DFT results

DFT-r2SCAN gives trigonal V₄W₃Ta₂ in P3̄m1 a V/N of 15.1 Å3/atom. DFT-r2SCAN predicts that orthorhombic PtMo₃Nb₄ in Pmmm (+1.5% (001) biaxial strain) has a distance from platinum to the furthest atom in its first coordination sphere of 3.309 Å and a lattice strain Δd/d0 of the (001) planes of -1.550 %. DFT (LDA) gives trigonal MgCa₂Te₃ in P3̄m1 a harmonic average of the effective mass of holes over crystal directions of 0.326 m_e. WC predicts that cubic WV in Pm3̄m has a DOS near EF (about ±0.4 eV) of 0.872 states/eV per atom. r2SCAN+SOC gives trigonal CuMgNaF₆ in P312 (remark: doubtful) a harmonic average of the effective mass of holes over crystal directions of 6.224 m_e. r2SCAN+D3(BJ) predicts that trigonal ordered NbS₀.₇₅Se₁.₂₅ in P3m1 (uniaxial strain ε = -2.4% along [11̄00]) (remark: without LO-TO splitting) has an ω_max(Γ) of 377 cm^-1. SevenNet-0 (machine-learned potential) predicts that trigonal Mn₂MoO₆ in P3̄1m (remark: without LO-TO splitting) has an ω_max(Γ) of 598 cm^-1. DFT-r2SCAN gives cubic PtCs₂ in Fm3̄m a V/N of 45.1 Å3/atom. HISS predicts that orthorhombic CrRbKH₅ in Pmmm (remark: not the ground state) has a Poisson's ratio (Voigt–Reuss–Hill average) of 0.219, a polycrystalline longitudinal sound velocity of 4.288 km/s, a vt (polycrystal) of 2.573 km/s and a θD^el of 330.0 K. DFT-PBEsol predicts that hexagonal Cu₃SrSi₂ in P6/mmm (in the SrPt₃Si₂ lattice) has a resistivity ρ at 300 K of 24.6 micro-ohm cm. DFT-HSE06 predicts that monoclinic PbSc in P2₁/m has a theoretical VBM–CBM gap of 0.00 eV. DFT-r2SCAN gives WTi3N4 in Pmm2 a D_calc of 8.142 g cm⁻³, an avg. NN distance rNN of 2.134 Å, a lattice constant a of 2.867 Å, a lattice parameter b of 5.483 Å, a c of 4.975 Å and an average nearest-neighbor distance at the 6-coordinate Ti site of 2.155 Å. DFT-HSE06 gives Al4PSb3 in I-42m a theoretical VBM–CBM gap of 1.66 eV. DFT-PBEsol predicts that orthorhombic CuPtZr₄ in Cmmm has an E_f of -0.43 eV per atom. DFT-HSE06 gives tetragonal AlGa₂InSb₄ in I4̄2m an E_f of -0.24 eV per atom. DFT-HSE06 predicts that tetragonal PtBa₃O₄ in I4/mmm (+0.5% (001) biaxial strain) has a V/N of 18.3 Å3/atom.